- ordered inverse spinel Mg2MnO4: r²SCAN+U DOS effective mass m_d* of the conduction band 5.0 m_0, conduction band effective density of states N_c at 300 K 2.8e+20 cm⁻³, energy separation to the next conduction band of the same spin 0.00 eV, energy distance to the bottom of the conduction band of opposite spin 0.80 eV, effective hole mass 5.8 m_0, density of states effective mass of holes 4.4 m_0